## Fe9Al2Pt (No. 164)
MACE-MPA-0 (machine-learned potential) results
formation energy: -0.1 eV/atom

## RuRhNiAg (No. 35)
RPA@r2SCAN results
remark: doubtful: it includes the strain energy of another functional's geometry
formation energy: 0.4 eV/atom

## TiW2Se4Te2 (No. 156)
DFT (r2SCAN) results
remark: doubtful: it includes the strain energy of another functional's geometry
formation energy: -0.6 eV/atom

## ordered CaCuCrTe0.5S2.5 (No. 6)
DFT (r2SCAN) results
formation energy: -1.2 eV/atom

## Fr8Pd4SbP3 (Imm2)
PET-MAD-S 1.6 (machine-learned potential) results
formation energy: -0.4 eV/atom

## ordered NaZnAs0.5P0.5 (No. 115)
DFT (PBEsol) results
formation energy: -0.2 eV/atom

## MoRu2Zn (No. 225)
DFT (r2SCAN) results
formation energy: -0.1 eV/atom

## Pb2OSe (P4/nmm)
hybrid DFT (HSE06) results
formation energy: -0.6 eV/atom

## TiGaO3 (No. 161)
DFT (PBEsol) results
formation energy: -2.4 eV/atom

## V2TiMoS8 (Pmm2)
HSE06+D3(BJ) results
formation energy: -1.2 eV/atom

## CsYbBr3 (Pm-3m)
r2SCAN+SOC results
formation energy: -2.4 eV/atom

## Nb2SnVS8 (Pmm2)
r2SCAN-L results
remark: doubtful: it includes the strain energy of another functional's geometry
formation energy: -0.8 eV/atom

## Y4PdCu2Zn (No. 166)
BEEF-vdW results
formation energy: -0.5 eV/atom

## Pd7Ge (No. 225)
DFT (PBEsol) results
formation energy: -0.2 eV/atom

## Rh21CoPt2 (No. 71)
DFT (PBEsol) results
formation energy: 0.0 eV/atom

## CsNaPdSi2 (No. 187)
DFT (PBEsol) results
formation energy: 0.1 eV/atom

## Ag2SbGaSe4 (No. 39)
SevenNet-l3i5 (machine-learned potential) results
formation energy: -0.3 eV/atom

## Au7Cu2In2 (No. 12)
MACE-MPA-0 (machine-learned potential) results
formation energy: 0.0 eV/atom

## Pb3BiO6 (No. 148)
SCAN results
remark: doubtful: it includes the strain energy of another functional's geometry
formation energy: -1.1 eV/atom

## KMn2Br7 (Cmmm)
DFT (LDA) results
remark: not the ground state; doubtful: it includes the strain energy of another functional's geometry
formation energy: -1.1 eV/atom

## Ni7Ga (No. 139)
hybrid DFT (HSE06) results
remark: doubtful
formation energy: -0.2 eV/atom

## TaW2Ti4Cr2 (No. 12)
hybrid DFT (HSE06) results
remark: doubtful: it includes the strain energy of another functional's geometry
formation energy: 0.3 eV/atom

## Ga2Al3NSb4 (No. 160)
DFT (PBEsol) results
formation energy: 0.0 eV/atom

## Ag4In3Sn3 (P3m1)
PET-OMat-S (machine-learned potential) results
formation energy: 0.0 eV/atom